formula & space group & method & remark & ΔE_f [eV/atom] & expt. \\
\hline
Ba2SrSeO6 & #225 & TM & - & -2.3 & - \\
CsHSe & #6 & rev-vdW-DF2 & - & -0.8 & CsHSe (Pm-3m): formation enthalpy = -36.7 kcal/mol (298 K) \\
SrAgCu2 & #166 & r2SCAN+SOC & doubtful: it includes the strain energy of another functional's geometry & -0.1 & - \\
KYSeS & #12 & TM & - & -1.9 & - \\
CaOs2As2 & I4/mmm & SCAN & doubtful: it includes the strain energy of another functional's geometry & -0.4 & - \\
Pb3Sn3Se4S2 & #1 & r2SCAN+rVV10 & - & -0.5 & - \\
TiSi4C5 & I-4m2 & optB88-vdW & doubtful: it includes the strain energy of another functional's geometry & -0.2 & - \\
MgNb2Ir3 & #123 & BEEF-vdW & - & -0.5 & - \\